compound; symmetry; functional; result
orthorhombic RbAuH; Cmmm; r2SCAN+rVV10; "principal component of the electric field gradient at the gold site -92.2 ×10²¹ V/m²; quadrupole asymmetry parameter for gold 0.11"
orthorhombic Sc2MgIr2; Immm; r2SCAN; "principal component of the electric field gradient at the iridium site -36.1 ×10²¹ V/m²; quadrupole asymmetry parameter for iridium 0.41; magnitude of the Ir quadrupole coupling constant 713 MHz; highest Ir NQR frequency 366 MHz"